Computed values

formula	symmetry	system	functional	remark	result
C12H8N2Te4	P-1	P = 0.5 GPa	r2SCAN+D3(BJ)	-	a 3.427 Å; b 9.067 Å; c lattice constant 10.75 Å; crystallographic density D_x 3.514 g/cc; mean nearest-neighbour (NN) spacing 1.346 Å; d_min(Te–first shell) 1.713 Å
Ti3Mo4	I4/mmm	-0.8% equibiaxial strain in (001)	HSE	-	density of states within about 0.2 eV of the Fermi energy 0.744 states/eV per atom; strain energy 2.096 meV atom⁻¹; average of the two in-plane principal stresses (tension taken as positive) -2.953 GPa
ZrCoNiZn	F222	-3% biaxial strain in the (110) plane	GGA-PBEsol	doubtful: it relaxed to a cell whose proportions differ from the given one's by over 8%	density of states within about 0.2 eV of the Fermi energy 0.683 states/eV per atom; Fermi velocity averaged over the Fermi surface 3.588 10⁵ m/s; strain energy 2.029 meV atom⁻¹; average of the two in-plane principal stresses (tension taken as positive) -1.020 GPa
Sr2Sc2O5	P4/mmm	-1% uniaxial strain along [100]	LDA	doubtful	hole effective mass (harmonic mean over directions) 1.162 m_e
Pt2NiPdS8	P-1	-	MACE-MPA-0 (machine-learned potential)	doubtful: it includes the strain energy of another functional's geometry	formation enthalpy -0.24 eV/atom
Li2AgF3	P-3m1	P = 6 GPa	HSE	-	volume change -7.044 %
GeSiCSn	I212121	uniaxial strain ∥ [010]: +2%, transverse dimensions constant	evGW@r2SCAN	-	calculated energy gap 0.92 eV
Ti2Rh	I4/mmm	P = 2.5 GPa	r2SCAN+SOC	-	volume per atom 15.0 Å3/atom